| Formula | Space group | System | Theory | Result |
|---|---|---|---|---|
| Sc3GeC | Pm-3m, no. 221 | - | HSE06 | density of states within about 0.4 eV of the Fermi level 0.380 states/eV per atom; highest zone-centre vibration of the computed cell 586.4 cm⁻¹ |
| HfZr2TiN2 | Amm2, no. 38 | - | r2SCAN+SOC | density of states within about 0.4 eV of the Fermi level 0.469 states/eV per atom |
| W2Ti2S7Se | P3m1, no. 156 | - | HSEsol | density of states within about 0.4 eV of the Fermi level 0.163 states/eV per atom |
| Sc2BiS | C2/m, no. 12 | - | MS1 | density of states within about 0.4 eV of the Fermi level 0.481 states/eV per atom |
| BaTaO3 | P4/mmm | - | N12 | density of states within about 0.4 eV of the Fermi level 0.239 states/eV per atom |
| Cd3Mn3Se4Te2 | P3m1, no. 156 | on the lattice of Mg3Mn3Se4Te2 | PBEsol | density of states within about 0.4 eV of the Fermi level 0.323 states/eV per atom; spin polarisation near the Fermi level -67.08 %; largest spin moment on one atom 4.306 μB |
| PtSiGe | Pmn21, no. 31 | - | PBEsol | density of states within about 0.4 eV of the Fermi level 0.354 states/eV per atom; shear modulus (Hill average) 62.40 GPa; Young's modulus (Hill average) 164.0 GPa; highest zone-centre vibration of the computed cell 397.2 cm⁻¹; energy of mixing from PtGe2 and PtSi2 in the Pnnm structure -3.742 meV/atom; Poisson's ratio (Hill average) 0.314 |
| TaTiMo10 | P-1, no. 2 | - | HSE06 | density of states within about 0.4 eV of the Fermi level 0.410 states/eV per atom |